Ru(10-10) + 6.5 Cl nm⁻² (terrace), etch step *RuOCl + *Cl → RuOCl2(g) (the Ru is an adatom, and takes Cl from the terrace), surface area of 0.92 nm² per cell by rev-vdW-DF2//r2SCAN+rVV10 (remark: not checked against measurements; its electronic state is in doubt; r2SCAN+rVV10's magnetism here may be an artefact; the open-shell product is less sure; the saddle may be that of another motion) → max_(i<j) (Ej − Ei) along the reaction path, including desorption 5.24 eV